Calculated properties

- Ga2Al3P3As2 (space group R3m), +1% biaxial strain in the (0001) plane: HSE calculated direct band gap 2.132 eV